crystal & space group & case & theory & remark & result \\
\hline
In-doped rutile TiO₂ with 2 In replacing Ti and 1 O vacancy per 8 formula units & - & lowest arrangement found, stress-free, space group Imm2, the ideal rutile cell's axes a ≤ b, single domain at 0 K and fixed strain & GGA-PBEsol & the same calculation in r2SCAN+rVV10 missed its lab check; undoped rutile TiO2 comes out much too soft & effective dielectric constant along the b axis over a ±1 MV/cm field range 36.5; induced polarisation along the b axis at 1 MV/cm, in the stiffer sense 3.12 μC/cm²; stored energy density at 1 MV/cm along the b axis for the stiffer field polarity 1.55 J/cm³; induced polarization ΔP at E = 1 MV/cm in the more polarizable sense of b 3.16 μC/cm²; ESD at 1 MV/cm along b (softer bias polarity) 1.58 J/cm³ \\
As₂Se₃ (amorphous) & - & reaction As-Se + H2O → As-OH + H-Se of one molecule with one As-Se bond, at one 2.52 Å bond picked for a low transition state, with the attacked As bonded to 3 Se, and the leaving Se to 2 As at an angle of 87° to the bond & PBE0-D3(BJ) on r2SCAN+rVV10 geometries & a learned potential made the glass & calculated E_g (Γ point, unreacted cell without the molecule) 2.62 eV; calculated HOMO–LUMO gap of the reactant-complex cell at Γ 2.54 eV; calculated E_g (Γ point, TS) 2.57 eV; calculated zone-centre energy gap of the cell at the product geometry 2.55 eV \\
gaseous SO2Cl⁻ & - & singlet, anion of: chlorodioxosulfur & ωB97X-D3(BJ) & - & r(S-O) (center to ligand) 1.452 Å; interatomic distance d(S-Cl) 2.449 Å; bond angle ∠(Cl–S–O) 102 deg; O–S–O angle 114 deg \\
β-Ni3Sb & Fm-3m & r2SCAN structure & r2SCAN + Boltzmann transport with a constant relaxation time & this method missed its lab check on Hall coefficients for a constant mean free path; the lattice has imaginary phonons at 295 K in one or more functionals & initial slope dρ_H/dB of the ordinary Hall resistivity at 295 K (negative if electron-like) 0.238 ×10⁻¹⁰ m³/C \\
gaseous TeOF3 & - & name: trifluorooxotellurium & ωB97X-D3(BJ) & - & zero-point vibrational energy (ZPVE) 0.232 eV; harmonic wavenumber of the lowest-frequency vibration 134 1/cm; highest harmonic frequency 707 1/cm \\
amorphous In-Ga-Zn oxide (In:Ga:Zn = 5:1:6) & - & In atom (bonded to 6 O; 3.42 Å from the defect) at interstitial H (charge -1; as H on metal; nearest metals Zn at 1.7 Å, Zn at 1.8 Å, In at 2.6 Å, In at 2.9 Å and Ga at 3.0 Å) & r²SCAN & not checked against measurements; a learned potential made the glass; usually not the lowest form at this charge; without the cell's charged background, about 0.2 eV higher per unit of positive charge; with the core hole its sign may differ & initial-state In 1s core-level shift (CLS) from the mean In binding energy in the defect-free film 0.27 eV; ΔE_B(In 1s, initial state) with respect to the same site in the defect-free cell 0.18 eV \\
monoclinic HfO₂ & - & As interstitial migration, path: the lowest for long-range travel along one line, charge +3 & HSE & not checked against measurements & minimum eigenvalue of ΔP_ij = P_ij(saddle) − ⟨P_ij(ground state)⟩, averaged over orientations, P being the elastic dipole tensor (positive for expansion) 2.0 eV; middle principal value of the elastic dipole difference between the transition state and the orientational average of the ground state, positive for expansion 6.1 eV; highest principal value of the activation elastic dipole tensor (saddle point minus orientation-averaged ground state, positive for expansion) 8.5 eV \\
bare Mo(110) slab & - & reaction [C2H5O]* + Hf(NMe2)4 → NMe2* + [C2H5O]Hf(NMe2)3 (Hf(NMe2)4 = tetrakis(dimethylamido)hafnium) at a full inhibitor layer of ethanol (bound by EtOH → C2H5O* + ½ H2; 5.9 per nm²), 1.54 nm² cell, gas at 10 Pa & transition-state theory on rev-vdW-DF2//r2SCAN+rVV10 & not checked against measurements; an unconfirmed saddle; the separated products may be too high; with estimated vibrations & lg(r_net / s⁻¹) per site, competing pathways excluded, T = 150 °C -28.8; lg(r_net / s⁻¹) per site, competing pathways excluded, T = 250 °C -24.5; lg(r_net / s⁻¹) per site, competing pathways excluded, T = 350 °C -21.5 \\
gaseous (3-dimethylaminopropyl)dimethylindium (InMe2(dmp)) & - & In atom (bonded to 3 C and N), isolated molecule & r2SCAN+rVV10 & - & smallest bond length d(In–C) 2.18 Å; longest In–C bond length 2.20 Å; indium–nitrogen bond length 2.41 Å \\
(0001) surface of fluorinated α-Al₂O₃, 15.3 F atoms/nm² & - & reaction Al(acac)3* → Al vacancy + Al(acac)3(g) at a top Al atom (originally bonded to 3 O and 3 F), 1.37 nm² cell & HSE06-D3(BJ)//r2SCAN+rVV10 & not checked against measurements; a state may be metastable & energy change on desorption of the etch product 1.36 eV \\
Ba2Bi & I4/mmm & r2SCAN structure & HSE & without dispersion, so weakly bound layers or chains may lie too far apart & resistivity–mean free path product for transport along a, constant-λ approximation 44.6 ×10⁻¹⁶ Ω m²; (ρ₀λ)_c, constant mean free path 682 ×10⁻¹⁶ Ω m²; resistivity-mean free path product ρλ in the constant-λ approximation (from the orientationally averaged conductivity) 64.8 ×10⁻¹⁶ Ω m² \\
cyclo[CH(Si)CHCHCHCH] adsorbate on the Si-terminated (112) facet of tetragonal WSi₂ & - & - & optB88-vdW//rev-vdW-DF2 & the same calculation in rev-vdW-DF2 missed its lab check; some starts fell apart, so it may be short-lived & formation energy relative to SiH₄(g), CH₄(g) and H₂(g) 4.89 eV \\